Calculated properties

O vacancy near the SiO<sub>2</sub> interface on the polar faces of 4H-SiC (model 3), in a-SiO<sub>2</sub> 1.1 Å from interface 1, the Si-face 4H-SiC(0001)/a-SiO<sub>2</sub> interface, site bound to 2 Si | r²SCAN (remark: one site in one model; the same calculation in HSE06 missed its lab check) | position of the +2/0 charge transition level relative to the valence-band maximum of 4H-SiC 0.22 eV